When an O atom (bonded to 2 In and 1 Ga; 2.98 Å from the defect) at an O vacancy (charge 0; the missing O was bonded to 2 In and 1 Ga; nearest metals In at 1.5 Å, In at 2.0 Å, Ga at 2.9 Å, Ga at 3.2 Å and In at 3.2 Å) in amorphous InGaZnO4 of low density (5.53 g/cm³) is calculated with r²SCAN (remark: not checked against measurements; a learned potential made the glass; with the core hole its sign may differ), the initial-state O 1s core-level binding energy shift relative to the O average in the defect-free film is -0.23 eV and the initial-state O 1s core-level binding energy shift relative to the same atom in the defect-free structure is 0.16 eV.

When the reaction Hf* + 4 Htfac(g) → Hf vacancy holding 4 H + Hf(tfac)4(g) (tfac = trifluoroacetylacetonate) at a top Hf atom (originally bonded to 5 O) on amorphous HfO2 with an unpassivated surface (surface unit cell of 1.19 nm²) is calculated with ωB97M-V//r2SCAN+rVV10 (remark: r2SCAN+rVV10 missed its lab check on which materials etch; one patch of a glass that a learned potential made), the overall reaction energy per removed atom is -4.47 eV.

When a Si atom (bonded to 4 O at 1.59 to 1.61 Å; 5.8 Å into the amorphous SiO2 from the interface) in a stack of SiO2 on relaxed Si0.25Ge0.75(001) is calculated with HSE06 ΔSCF (remark: atoms' shifts narrowly missed their lab check; one small model of the interface; the alloy is an ordered stand-in; the frozen core made Si's shifts 12% too large in test molecules; includes this model's interface dipole), the Si 2p binding energy shift relative to the average inside the Si0.25Ge0.75 layer is 3.98 eV.

We ran rev-vdW-DF2 on the reaction MoF2* → MoF* + F* on Mo(321) (remark: this method puts whole depositions too far uphill) and found that its energy change of the surface reaction, each species adsorbed on its own is -0.66 eV.

We ran r2SCAN+rVV10 on polar orthorhombic (Pca21) HfO2 with Cd on 6.25% of the cation sites and compensating vacancies on 3.12% of the O sites (stress-free, one quasi-random Hf30Cd2O62 cell, uniform polarization reversal through the tetragonal structure) (remark: not checked against measurements; the tetragonal structure is distorted) and found that its activation barrier for ferroelectric switching is 60.2 meV per formula unit, its total energy change on polarization reversal with the dopant configuration frozen is 32.8 meV per formula unit and its spontaneous polarization P_s (half the switched charge along c) is 46.1 μC/cm².

When the reaction H2S(g) → S(surface) + H2(g) on S adsorbed on clean NiAl(110), coverage 4.3 nm⁻² (surface unit cell of 0.92 nm²) is calculated with rev-vdW-DF2//r2SCAN+rVV10 (remark: r2SCAN+rVV10 missed its lab check), the ΔE_r averaged over coverage from 0 to this value is -1.64 eV.

We ran HSE06 + Boltzmann transport with a constant relaxation time on NiAs-type nickel bismuthide [P63/mmc, hexagonal] (cell and coordinates from the r²SCAN meta-GGA) (remark: the same calculation in r2SCAN missed its lab check on Hall coefficients for a constant mean free path) and found that its ordinary R_H at 295 K (H ∥ a, low-field limit, negative if electron-like) is -0.515 ×10⁻¹⁰ m³/C, its ordinary weak-field Hall coefficient at 295 K with the field along the c axis (negative for electron-like carriers) is -1.12 ×10⁻¹⁰ m³/C and its 295 K ordinary Hall coeff. (low field, avg. over directions, − for electrons, + for holes) is -0.718 ×10⁻¹⁰ m³/C.

We ran r2SCAN+rVV10 on the ligand transfer F* + SiHCl(CH3)2 → H* + SiFCl(CH3)2, which hands H to a top Al atom (originally bonded to 2 O and 2 F) on amorphous Al2O3 surface with an F coverage of 7.2 nm⁻² (surface unit cell of 1.11 nm²) (remark: one patch of a glass that a learned potential made; the surface is metastable, as it has a lower form) and found that its interatomic H-Al distance in the activated complex (bond made by the reaction) is 1.76 Å, its interatomic Si-F distance in the activated complex (bond made by the reaction) is 2.02 Å, its silicon-hydrogen distance in the transition-state geometry, for the bond that breaks is 1.62 Å, its fluorine-aluminum distance in the transition-state geometry, for the bond that breaks is 1.76 Å and its lower limit of the imaginary vibrational frequency at the transition state is 104 cm⁻¹.

When the gas-phase dissociation CFI3⁺ (rearranged) → CFI2 + I⁺ is calculated with ωB97M-V//ωB97X-D3(BJ) (remark: not checked against measurements), the ΔE_diss(0 K) is 2.89 eV.

We ran GGA-PBEsol on a perovskite (SrTiO3)_8 cell with Ti occupying 1 of the Sr positions and 1 more left vacant (stress-free P1 cell, most stable ordering found, pseudocubic frame with a ≤ b ≤ c, single-domain state at 0 K, strain held fixed) (remark: the same calculation in r2SCAN+rVV10 missed its lab check; functionals give different space groups; seems to include a switch that may be irreversible; the cell is polar, so this may be a frozen ferroelectric's response; omits the quantum motion that keeps real SrTiO3 non-polar) and found that its large-signal ε_r (E ∥ a, ±1 MV/cm) is 88.9, its ΔP_a at E = 1 MV/cm (stiffer polarity) is 5.27 μC/cm², its capacitive energy density at an a-axis electric field of 1 MV/cm with the stiffer polarity is 2.36 J/cm³, its induced polarization P_ind (1 MV/cm, E ∥ a, softer sense) is 10.29 μC/cm² and its stored energy density at 1 MV/cm along a (softer field polarity) is 2.84 J/cm³.

We ran HSE06 on the calcium cobalt silicide CaCo2Si2 [I4/mmm, tetragonal] (remark: not checked against measurements; this method has a lower state, which isn't used) and found that its S_F, summed over both spins is 18.6 Å⁻², its ⟨v_F⟩ is 7.71 ×10⁵ m/s and its density of states at the Fermi level is 0.227 states/(eV atom).

When the loss of one H atom from adsorbed C2H5 to the Co/Si-terminated CoSi(100) surface, leaving CH3CH* and H* is calculated with r2SCAN+rVV10//rev-vdW-DF2 (remark: not checked against measurements; the slab's lower magnetic state isn't used), the energy change of the surface reaction, each species adsorbed on its own is 0.25 eV.

When an O atom (bonded to 1 In, 1 Ga and 1 Zn; 2.62 Å from the defect) at interstitial H (charge +1; as a hydroxyl; nearest metals In at 2.5 Å, Zn at 2.5 Å, Zn at 2.5 Å, Ga at 2.9 Å and In at 3.2 Å) in amorphous indium gallium zinc oxide with an atomic ratio of In:Ga:Zn = 1:1:2 is calculated with LAK on r2SCAN geometries (remark: such values missed their lab check; a learned potential made the glass), the ¹⁷O NMR quadrupolar coupling parameter C_Q is 5.42 MHz.

When the gas-phase abstraction Pt(CH3)2(cod) + H → Pt(cyclo[CH2CH2CHCHCH2CHCHCH])(CH3)2 + H2 (cod: 1,5-cyclooctadiene) is calculated with PBE0-D3(BJ)//ωB97X-D3(BJ) (remark: the same calculation in ωB97M-V missed its lab check on transition metals' reaction enthalpies), the Δ_rH(298 K) is -56.9 kJ/mol.

We ran r2SCAN+rVV10 on (dimethylamino)trimethylsilane adsorbed on F/TiN(111) (1 ML, adsorbed at the next-layer N sites) (0.93 nm² surface unit cell) (remark: not checked against measurements) and found that its molecular ΔE_ads (negative for binding) is -0.51 eV.

We ran transition-state theory on RPBE//r2SCAN+rVV10 on the reaction SiH2* → SiH* + H* (decomposition of an adsorbed fragment; the group's H moves to a surface Si atom that is bonded to its site) bridging neighbouring atoms of two dimers in one row (Si and Si) on otherwise clean Si(001)-2×1, strained by +3.0% in its plane (2.51 nm² cell) (remark: r2SCAN+rVV10 missed its lab check on barriers; a bare dimer is flat rather than buckled in some state; a state with two lone dangling bonds may have a lower, spin-polarized form; on this stretched face a flat dimer may be lower; the reference surface isn't in its lowest form) and found that its log10 of the rate constant in s⁻¹ from the start of the path at 400 °C is 8.6, its log10 of the rate constant in s⁻¹ from the start of the path at 600 °C is 9.7, its log10 of the rate constant in s⁻¹ from the start of the path at 800 °C is 10.3 and its log10 of the rate constant in s⁻¹ from the start of the path at 1000 °C is 10.8.